| Crystal | Space group | Method | Remark | Formation energy [eV per atom] |
|---|---|---|---|---|
| IrCo4NiGa2 | R-3m, #166 | r2SCAN | - | -0.10 |
| Nb2CrB6 | P6/mmm, #191 | MS-PBEl | doubtful: it includes the strain energy of another functional's geometry | -0.57 |
| Au5In2Sn2 | P-3m1 | PBEsol | - | -0.11 |
| MgZrIrRh | P-42m, #111 | MACE-MPA-0 (machine-learned potential) | - | -0.74 |